DFT results

Calculations on SrPd6Al4 (P-6m2) with r²SCAN yield a volume of 16.6 Å³ per atom. With HSE06, we obtain for Gd3SbO7 (Cmcm) a calculated band-gap energy of 4.63 eV. With RPBE, we obtain for the (0001) face of Fe5Ge (P-3m1) a RPBE ΔE_ads(*O) of -0.17 eV, a RPBE ΔE_ads(*C) of 1.68 eV and a RPBE adsorption energy of C relative to that of O of 1.85 eV. Calculations on LuAgSn (P-62m) with r²SCAN yield a calculated band-gap energy of 0.00 eV. With r²SCAN, we obtain for the (11-1) face of Zn15PdO16 (P1) a surface energy of 1.06 J m⁻². With HSE06, we obtain for LiAlTe2 (Pna21) a calculated minimum direct band gap of 3.30 eV, a calculated electronic band gap E_g with SOC included of 2.87 eV, a mass density of 3.98 g/cm3 and a formation energy with respect to competing phases of -52 meV atom⁻¹. With r²SCAN, we obtain for NaSc4S5 (Immm) a modulus of rigidity of 57 GPa and a Young's modulus E of 142 GPa. Calculations on the (120) surface of Sc20O19 (I4/m) with r²SCAN yield a work function φ of 2.19 eV.